Computed values

Q: What does GGA-PBEsol give for a (111)-oriented Si2Ta3Ti surface in Cmmm?
A: The γ_surf is 2.70 J/m².

Task: estimate the r²SCAN result for C6N5Pt2Ti12 in R-3m (remark: with spin-orbit coupling).
Answer: energy relative to the most stable decomposition products 41 meV per atom

Q: What does r²SCAN give for Cu3S3Y in R-3?
A: The volume is 17.5 Å³/atom.

Task: estimate the r²SCAN result for magnesium metagermanate ilmenite.
Answer: crystallographic density D_x 4.96 g cm⁻³, energy relative to the most stable decomposition products 9 meV per atom and cohesive energy 5.16 eV atom⁻¹
When it is measured, the density is 4.97 g/cm³ (ilmenite).